{"compound": "orthorhombic CeNi2Al5", "space_group": "#71", "method": "DFT-r2SCAN", "remark": "the magnetic order is undecided", "size of the spin polarisation at Fermi level [%]": 0.0}
{"compound": "orthorhombic CuPt3O6", "space_group": "#65", "method": "DFT-r2SCAN", "size of the spin polarisation at Fermi level [%]": 45}